{"formula": "Cr4Si3", "sg": "Cmcm", "xc": "r²SCAN", "calculated E_g [eV]": 0.00}